According to DFT-r2SCAN, an amorphous mixed oxide of indium, gallium and zinc in the atomic proportions 5:1:6 (defect-free) (remark: such values missed their lab check; a learned potential made the glass) has a highest average absolute ⁶⁷Zn quadrupole coupling constant C_Q of 7 quenched models of 21.8 MHz, a 1σ variation of the mean ⁶⁷Zn C_Q magnitude across 7 quenched samples of 0.6 MHz, a gallium-71 mean absolute C_Q (average of 7 quenched samples) of 16.4 MHz, a gallium-71 mean absolute C_Q (min of 7 quenched samples) of 12.6 MHz, a gallium-71 mean absolute C_Q (max of 7 quenched samples) of 18.5 MHz and a 1σ scatter of the mean absolute C_Q = e²qQ/h of ⁷¹Ga over 7 quenched samples of 2.1 MHz.